Simulation summary

HfCl4 adsorbed on amorphous SiO2 with 4.1 F per nm², undissociated, 0.69 molecules/nm² / r2SCAN+rVV10 (remark: one small patch, and a learned potential made the glass; the surface is metastable, as it has a lower form) / shortest bond length between an Hf atom of the adsorbate and an F atom of the surface: 2.71 Å / maximum adsorption-induced Hf–Cl bond length change: 0.021 Å